amorphous In-Ga-Zn oxide (In:Ga:Zn = 1:3:2), Zn atom (with a share of the trapped electrons; neighbours O at 1.97 and 2.02 Å; nearest metal In at 2.72 Å; 1.66 Å from the defect) at an O vacancy (charge 0; the missing O was bonded to 1 In, 1 Ga and 1 Zn; nearest metals Zn at 1.7 Å, In at 2.0 Å, Ga at 2.6 Å, Zn at 3.2 Å and Ga at 3.6 Å) by LAK on r2SCAN geometries (remark: such values missed their lab check; a learned potential made the glass) -> quadrupole coupling C_Q of ⁶⁷Zn 37.2 MHz, field-gradient asymmetry η 0.38
Ga2O3 in the amorphous phase, O atom (bonded to 3 Ga at 1.87 to 1.94 Å), defect-free, quenched sample 2 by r2SCAN with semicore states (remark: such values missed their lab check; a learned potential made the glass) -> quadrupole coupling C_Q of ¹⁷O 5.99 MHz